Formula  System  Method  Remark  Result
Mg_3 on bare Si(100)-p(2×2) with tilted (buckled) dimers  lowest-lying isomer found, unreacted with the support  DFT-PBEsol  the same calculation in r2SCAN+rVV10 missed its lab check; may include a change of the surface itself; a cluster fell apart in this method; the heaped form may be barely stable, or a saddle  binding energy per atom against isolated adatoms (positive if bound) 0.01 eV; energy to detach one atom as an isolated adatom 0.11 eV
supported Al_4 cluster on bare InP(110)  lowest-lying isomer found, unreacted with the support  DFT-PBEsol  the same calculation in r2SCAN+rVV10 missed its lab check; may include a change of the surface itself; the intact adatom is only metastable; rests on an intact structure that is metastable against reacting with the surface; the flat form isn't level  binding energy per atom against isolated adatoms (positive if bound) 0.43 eV; energy to detach one atom as an isolated adatom 0.81 eV
supported Cu_4 cluster on bare IrO2(110)  lowest-lying isomer found, unreacted with the support  r2SCAN+rVV10  this method missed its lab check; may include a change of the surface itself; the thin slab distorts  binding energy per atom against isolated adatoms (positive if bound) 0.54 eV; energy to detach one atom as an isolated adatom 1.01 eV
a 6-atom Pd cluster on bare TiC(100)  lowest form found, unreacted with the surface  DFT-PBEsol  the same calculation in r2SCAN+rVV10 missed its lab check  binding energy per atom against isolated adatoms (positive if bound) 0.50 eV; energy to detach one atom as an isolated adatom 0.78 eV; energy per atom relative to the bulk metal 0.36 eV; binding energy per atom against free atoms (positive if bound) 4.09 eV; energy to split into adsorbed clusters of 4 and 2 atoms 0.84 eV; energy to split into adsorbed clusters of 3 and 3 atoms 1.04 eV
Pt_2 on F-terminated TiN(111), F filling every site of the next N layer  minimum-energy geometry found, adsorbate–surface reaction allowed  RPBE  the same calculation in r2SCAN+rVV10 missed its lab check; may include a change of the surface itself; it reacts with the surface, and a lower structure may well be missing; an idealized termination  binding energy per atom against isolated adatoms (positive if bound) 1.39 eV
Zn_2 on single-layer WS2  lowest-lying isomer found, unreacted with the support  HSE06+D3(BJ)//r2SCAN+rVV10  the same calculation in r2SCAN+rVV10 missed its lab check  binding energy per atom against isolated adatoms (positive if bound) -0.05 eV; energy to detach one atom as an isolated adatom -0.09 eV; binding energy per atom against free atoms (positive if bound) 0.35 eV
3-atom Nb cluster on the unpassivated (001) surface of β-Mo2N-type tetragonal W2N  lowest-lying isomer found, unreacted with the support  r2SCAN+rVV10  this method missed its lab check; rests on an intact structure that is metastable against reacting with the surface; the slab's magnetism may be an artefact; the surface is metastable, as it has a lower form  binding energy per atom against isolated adatoms (positive if bound) 0.44 eV; energy to detach one atom as an isolated adatom 0.93 eV; energy per atom relative to the bulk metal 0.69 eV; binding energy per atom against free atoms (positive if bound) 6.07 eV
a 3-atom Sb cluster on bare wurtzite ZnO(10-10)  lowest form found, unreacted with the surface  DFT-PBEsol  the same calculation in r2SCAN+rVV10 missed its lab check  binding energy per atom against isolated adatoms (positive if bound) 0.97 eV; energy to detach one atom as an isolated adatom 1.03 eV; binding energy per atom against free atoms (positive if bound) 2.82 eV